Substitutional Pb on the In site in hexagonal gadolinium indate (on 1 of 6 sublattice sites) was studied in SCAN+rVV10, where its cell spin magnetic moment equals 41 μ_B and its largest local magnetic moment (spin contribution) equals 6.833 μ_B. Within DFT (PBEsol), a neutral vacant Pb site in Pb2FeNbO6 in Amm2, #38 (30-atom host supercell) (remark: not the ground state; doubtful) is found to have a cell spin magnetic moment of 11.86 μ_B. Substitutional P on the O site (site 3 of 5) in magnesium chromate in C2/m, #12 (on 1 of 32 sublattice sites) was studied in DFT (r2SCAN), where its cell spin magnetic moment equals 3 μ_B and its largest local magnetic moment (spin contribution) equals 0.816 μ_B. Substitutional I on the Se site in Cs2AgNbSe4 in C2/c, #15 (on 1 of 16 sublattice sites) was studied in DFT (PBEsol), where its cell spin magnetic moment equals 1 μ_B and its largest local magnetic moment (spin contribution) equals 0.428 μ_B. Within DFT (PBEsol), substitutional In on the Si site in CsSiP2O7F in P2_1, #4 (on 1 of 4 sublattice sites) is found to have a cell spin magnetic moment of 1 μ_B and a largest local magnetic moment (spin contribution) of 0.105 μ_B. Substitutional Mn on the In site (site 1 of 2) in bixbyite indium oxide in Ia-3, #206 (on 1 of 16 sublattice sites) was studied in DFT (r2SCAN), where its cell spin magnetic moment equals 4 μ_B and its largest local magnetic moment (spin contribution) equals 3.548 μ_B. A neutral Pb vacancy in a sheet of In2PbF4 (28-atom cell) was studied in DFT (r2SCAN) (remark: doubtful), where its cell spin magnetic moment equals 0.000 μ_B. A neutral vacant N site (next to 1 Al and 5 Sc) in Sc4AlN5 in I4/m, #87 (30-atom host supercell) was studied in DFT (PBEsol) (remark: doubtful), where its cell spin magnetic moment equals 0.023 μ_B and its largest local magnetic moment (spin contribution) equals 0.002 μ_B. Within DFT (r2SCAN), substitutional Sn on the As site in Fr3Cu3As2 in R-3m, #166 (on 1 of 8 sublattice sites) is found to have a cell spin magnetic moment of 1 μ_B and a largest local magnetic moment (spin contribution) of 0.134 μ_B. Within HSEsol, a neutral Zn vacancy in BaCaZnS3 in Cmcm (36-atom cell) is found to have a cell spin magnetic moment of 2 μ_B and a largest local magnetic moment (spin contribution) of 0.359 μ_B. Substitutional Ag on the Zn site in BaZn2B2O6 in P-1, #2 (on 1 of 6 sublattice sites) was studied in PBEsol+D3, where its cell spin magnetic moment equals 1 μ_B and its largest local magnetic moment (spin contribution) equals 0.341 μ_B. A neutral vacant Ag site (site 1 of 2) in Ag2PbSnCl6 in R3, #146 (30-atom host supercell) was studied in r2SCAN+rVV10, where its cell spin magnetic moment equals 1 μ_B and its largest local magnetic moment (spin contribution) equals 0.272 μ_B.